First-principles data

Task: estimate the r²SCAN result for BiTlF6 (space group R-3).
Answer: hole mass (harmonic mean over directions) 1.323 m_e, shear modulus (Hill average) 10.48 GPa, Young's modulus (Hill average) 25.97 GPa, elastic constant C11 21.83 GPa and elastic constant C12 5.71 GPa

Task: estimate the optB86b-vdW result for C10H12As2 (space group P-1) (remark: doubtful).
Answer: hole mass (harmonic mean over directions) 4.077 m_e